First-principles data

According to PBEsol, GeSn8C3 [P3m1] has a volume per atom of 22.3 Å^3/atom. At the SOGGA level, HfZrTiN2 [Cm] shows a density of states within about 0.2 eV of the Fermi energy of 0.441 states/eV per atom. At the HSE06 level, Zr2N2O [I4/mmm] (+1% (100) biaxial strain) (remark: doubtful) shows an electron effective mass m* of 0.36 m_0. At the PET-OMat-S (machine-learned potential) level, Pb3Ag2Zn2P4 [P-3m1] shows a C44 of 21.88 GPa, a Voigt-Reuss-Hill Poisson ratio ν_VRH of 0.345, a longitudinal sound velocity vl (polycrystalline) of 3.410 km/s, a S-wave velocity of the polycrystalline material of 1.661 km/s and an elastic Debye temperature θD of 197.3 K. According to HSE06+D3, TiSeS4 [P2/m] has a volume per atom of 20.4 Å^3/atom. According to HSE06, YPd4Cu2Si [R-3m] (+1.5% (0001) biaxial strain) has a volume per atom of 15.5 Å^3/atom. According to PBEsol, In2AlGaSe4 [P1] (+1.6% biaxial strain in the (010) plane) has a lattice parameter a of 6.266 angstrom, a lattice parameter b of 6.284 angstrom, a cell length c of 6.952 angstrom, a mass per unit volume of 5.084 g/cm^3, a mean nearest-neighbor separation of 2.565 angstrom and a shortest Al–X distance (X in the first shell) of 2.411 angstrom. At the HSE06 level, Sc3InO [Pm-3m] (uniaxial [111] strain of +0.5%) shows a density of states within about 0.2 eV of the Fermi energy of 0.501 states/eV per atom.